{"compound": "trigonal Al4Se3S", "space_group": "P3m1, #156", "system": "+1% uniaxial strain along [11-20], other dimensions held", "method": "PBE+D3(BJ)", "mean nearest-neighbour distance [Å]": 2.420, "d_min(Se–first shell) [Å]": 2.442, "longest Se–X distance (X = first-shell neighbor) [Å]": 2.447}
{"compound": "tetragonal Ta2Si", "space_group": "I4/mcm, #140", "system": "on the lattice of Ta2Co", "method": "GGA-PBE", "mean nearest-neighbour distance [Å]": 2.569, "mean bond length between the Si site and its 10 nearest neighbours [Å]": 2.585}
{"compound": "triclinic ZrTi3O8", "space_group": "P1, #1", "system": "+1% biaxial strain in the (001) plane, other dimensions held", "method": "GGA-PBE", "mean nearest-neighbour distance [Å]": 1.930, "d_min(O–first shell) [Å]": 1.860, "longest O–X distance (X = first-shell neighbor) [Å]": 2.188}
{"compound": "NiO", "system": "freestanding sheet, -2.4% uniaxial strain in its plane, at right angles to a shortest lattice vector", "method": "GGA-PBEsol", "mean nearest-neighbour distance [Å]": 1.842, "distance between the outermost atomic planes [Å]": 0.087, "d_min(O–first shell) [Å]": 1.842, "longest O–X distance (X = first-shell neighbor) [Å]": 1.908, "in-plane strain perpendicular to the loading direction [%]": 1.123}
{"compound": "trigonal WSnS3Se", "space_group": "P3m1, #156", "system": "+2% biaxial strain in the (0001) plane, other dimensions held", "method": "PBE+D3(BJ)", "mean nearest-neighbour distance [Å]": 2.542, "d_min(W–first shell) [Å]": 2.476, "longest W–X distance (X = first-shell neighbor) [Å]": 2.476}
{"compound": "In2Sb2Se3Te3", "system": "freestanding sheet, on the lattice of Bi2Sb2Se3Te3", "method": "GGA-PBEsol", "mean nearest-neighbour distance [Å]": 2.850, "distance between the outermost atomic planes [Å]": 6.771, "mean bond length between the In site and its 6 nearest neighbours [Å]": 2.901}
{"compound": "GeTe", "system": "freestanding sheet", "method": "GGA-PBE", "mean nearest-neighbour distance [Å]": 2.738, "distance between the outermost atomic planes [Å]": 3.041, "cell length a [Å]": 4.239, "b-axis length [Å]": 4.381, "mean bond length between the Te site and its 3 nearest neighbours [Å]": 2.831}
{"compound": "trigonal Te", "system": "+3% uniaxial strain along [1-100], other dimensions held", "method": "PBE+D3(BJ)", "mean nearest-neighbour distance [Å]": 2.907, "d_min(Te–first shell) [Å]": 2.904, "longest Te–X distance (X = first-shell neighbor) [Å]": 2.914}
{"compound": "orthorhombic Rb2Ag8Te3Se3", "space_group": "Pmm2, #25", "system": "on the lattice of Cs2Ag8Te3Se3", "method": "GGA-PBEsol", "mean nearest-neighbour distance [Å]": 2.814, "mean bond length between the Rb site and its 20 nearest neighbours [Å]": 4.056}
{"compound": "Y2Ni2SiTe", "space_group": "R3m", "system": "on the lattice of Y2Pt2SiTe", "method": "GGA-PBEsol", "mean nearest-neighbour distance [Å]": 2.655, "mean bond length between the Ni site and its 8 nearest neighbours [Å]": 2.786}
{"compound": "rhombohedral ScGaZnO4", "space_group": "R3m, #160", "system": "on the lattice of InGaZnO4", "method": "GGA-PBEsol", "mean nearest-neighbour distance [Å]": 1.990, "mean bond length between the Sc site and its 6 nearest neighbours [Å]": 2.163}
{"compound": "Al5PAs3Sb", "space_group": "Imm2", "system": "+2.4% biaxial strain in the (001) plane, other dimensions held", "method": "GGA-PBE", "mean nearest-neighbour distance [Å]": 2.527, "d_min(P–first shell) [Å]": 2.471, "longest P–X distance (X = first-shell neighbor) [Å]": 2.475}